* elementary step CH₂CHCHC* → CHCHCHC* + H* at the Al/Ru-terminated (110) surface of RuAl: harmonic transition-state theory on rev-vdW-DF2 (remark: this method missed its lab check on barriers) log10 of the forward rate constant in s⁻¹ at 200 °C 10.7, log10 of the forward rate constant in s⁻¹ at 300 °C 11.1, log10 of the forward rate constant in s⁻¹ at 400 °C 11.4, log10(k_rev/s⁻¹) at 300 °C, per site at unit coverages 7.1
* monoclinic HfO₂(001), bare and reconstructed, recoil ejection of Hf from the surface, kick 50° from the outward normal at a random open azimuth to the Hf atom, which has 5 Hf-O bonds to the surface and lies 0.92 Å below the highest atom, 1.06 nm² cell at 0 K, one trajectory after a recoil of 41.04 eV, the departing fragment being the kicked atoms with any ligands that hung on them, less any that have broken away: r2SCAN molecular dynamics (remark: may be off, as the trajectory didn't conserve energy well) restoring force on the departing fragment at 12.3 fs 2.75 eV/Å, restoring force on the departing fragment at 25.65 fs 5.37 eV/Å, restoring force on the departing fragment at 38.64 fs 6.75 eV/Å, restoring force on the departing fragment at 54.2 fs 2.87 eV/Å, restoring force on the departing fragment at 71 fs 3.58 eV/Å, restoring force on the departing fragment at 90.57 fs 3.65 eV/Å
* short-circuited Pt(110)/ZrO₂(001)/Pt(110) capacitor with a monoclinic (P21/c) film, 8 cation planes thick, clamped to the polar phase's lattice, twofold axis a along the polar phase's long axis, fcc Pt strained to fit the film, abrupt single-domain model: TASK on r2SCAN+rVV10 geometries (remark: not checked against measurements; the electrode is strained by up to 5.3%; an electrode reconstructed) out-of-plane electric field strength in the film 1.0 MV/cm
* thermal ALD of Ni on Ni(111) from Ni[CH3C(NCH3)2]2, then N₂H₄, doses: 10 Pa for 2 s then 100 Pa for 10 s, with 5 s purges, Me-amd: N,N'-dimethylacetamidinate: a mean-field microkinetic model on r2SCAN+rVV10//rev-vdW-DF2 (worse than guessing on published processes) (remark: this model missed its lab check; the model has no sink for the precursor's carbon, so any that stays limits growth; saturation is unsure, as dense layers rebuild the surface) lowest deposition temperature within the ALD window, scanned from 50 to 400 °C 350 °C
* a single Al adatom on Au(111) under 3% of biaxial compression: transition-state theory on RPBE with r2SCAN+rVV10's prefactor (remark: not checked against measurements; the prefactor is assumed, and may be tenfold off; only a scale, as the barrier is under 3 kT) surface exchange rate per path for the adatom at 250 °C 2.2e+11 s⁻¹, surface exchange rate per path for the adatom at 400 °C 4.1e+11 s⁻¹
* clean platinum (111) surface, reaction C5H5* + H* → CpH (ligand's removal by adsorbed hydrogen; following CpH → C5H5* + H*), 1.07 nm² cell: r2SCAN+rVV10 (remark: not checked against measurements; its electronic state is in doubt) reaction energy including product desorption 2.82 eV, reaction energy to the adsorbed products, before desorption 0.18 eV, ΔE_des of the gaseous product 2.64 eV
* amorphous In-Ga mixed oxide with a molar In-to-Ga ratio of 1:5, Ga atom (neighbours O at 1.85, 1.93, 1.95 and 2.05 Å; H at 1.65 Å; nearest metal Ga at 2.85 Å; 1.65 Å from the defect) at an O vacancy with two H 4.0 and 5.8 Å away (charge +2; as one H on metal and a hydroxyl; the missing O was bonded to 3 Ga; the metals nearest to the vacant site are Ga at 2.1 Å, Ga at 2.2 Å, Ga at 2.6 Å, Ga at 2.8 Å and Ga at 3.0 Å): r²SCAN (remark: such values missed their lab check; a learned potential made the glass; includes a lasting rearrangement of the glass) ⁷¹Ga QCC (C_Q) -15.9 MHz, EFG tensor asymmetry 0.79
* TiN(111), with a full layer of O in the places of the next N, and H on one O in three, band of the antisymmetric Ti-O stretch of OH bonded to three Ti (8 modes per cell), 0.9 nm² cell: r2SCAN+rVV10 (remark: an idealized termination) average length of the stretching bonds 2.130 Å, k∥ (Cartesian, interatomic, along the bond) 3.4 eV/Å²
* clean (10-10)-oriented AlN surface, surface Al atom (bonded to 3 N, and to N of the adsorbate; 0.1 Å above the adsorbate-free surface's top heavy atom; one of 3 alike) beside reacted ZrCp(NMe2)3 (split into C9H17N2Zr (on Al and N) and C2H6N (on Al)), coverage 0.59 per nm²: HSE06 ΔSCF on r2SCAN+rVV10 geometries (remark: its lab check passed, but had no case like this; its calibration, in a metal, may not carry over; other products may be lower) Al 2p3/2 BE (vs. E_vac of the adsorbate-free surface, one-point calibration to experiment) 77.43 eV
* amorphous 3:1:1 indium-gallium-zinc oxide, O atom (bonded to 1 In, 1 Ga and 2 Zn; to 1 In, 1 Ga and 1 Zn without the defect; 2.37 Å from the defect) at an O vacancy holding one H (charge +1; as H on metal; the missing O was bonded to 2 In, 1 Ga and 1 Zn; nearest metals Ga at 1.8 Å, Zn at 2.3 Å, In at 2.6 Å, In at 2.9 Å and In at 3.1 Å): r²SCAN (remark: such values missed their lab check; a learned potential made the glass) ¹⁷O quadrupolar coupling constant C_Q 3.29 MHz, EFG tensor asymmetry 0.35
* wurtzite-structure GaN containing 25 at.% beryllium and 25 at.% zirconium relative to total cations, stress-free, one quasi-random Ga24Be12Zr12N48 cell: LDA (remark: not checked against measurements) ε11^S (static, ⊥ c) 12.88, ε33^S (static) 19.81
* amorphous Ga-Zn mixed oxide with a molar Ga-to-Zn ratio of 1:5, Zn atom (bonded to 3 O; to 4 O without the defect; 3.24 Å from the defect) at interstitial H (charge -1; as H on metal; nearest metals Zn at 1.6 Å, Ga at 1.7 Å, Ga at 3.1 Å, Zn at 3.2 Å and Zn at 3.4 Å): r²SCAN (remark: such values missed their lab check; a learned potential made the glass; usually not the lowest form at this charge) ⁶⁷Zn quadrupolar coupling constant C_Q 58.8 MHz, EFG tensor asymmetry 0.28
* amorphous 5:1:3 indium-gallium-zinc oxide, O atom (neighbours Zn at 1.90 Å (which has 4 O), In at 2.07 Å (5 O), In at 2.11 Å (5 O); 2.89 Å from the defect) at an O vacancy (charge +2; the missing O was bonded to 3 In and 1 Zn; nearest metals Zn at 2.1 Å, In at 2.5 Å, In at 2.6 Å, In at 2.8 Å and Zn at 3.1 Å): r²SCAN (remark: such values missed their lab check; a learned potential made the glass; includes a lasting rearrangement of the glass) ¹⁷O quadrupolar coupling constant C_Q 4.54 MHz, EFG tensor asymmetry 0.34
* sphalerite SeZn, substitutional In impurity at the Zn site next to a vacancy on the Se sublattice, charge +1, atom: Zn with 3 Se at 2.38 to 2.39 Å, 2.8 Å from the defect: r²SCAN net Bader charge on Zn in the ground state 0.75 e, Δq_Bader(Zn) relative to the pristine bulk -0.05 e
* wurtzite GaN, substitutional S impurity at the N site next to a substitutional Zn impurity at the Ga site, charge 0, Cs symmetry, local vibrational mode: the 3rd highest of 3, in a phonon gap: RPBE at r2SCAN's lattice (remark: its lab check passed, but had no case like this) harmonic vibrational wavenumber 383 1/cm
* GaN (P63mc) with Cl on 1.39% of the N sites (6.1×10²⁰ cm⁻³), periodic array of neutral dopants, at the undoped r2SCAN lattice, no spin-orbit coupling: TASK on r2SCAN geometries (remark: the same calculation in HSE06 missed its lab check) computed change in Eg on adding as many electrons to the undoped host in jellium -0.048 eV, optical band gap widening (undoped host, same electron concentration, jellium background) 1.477 eV, optical mass of the pristine host at the same free-electron density with compensating jellium 0.444 m_0, bare plasma energy of the jellium-doped host at the same electron density 1.95 eV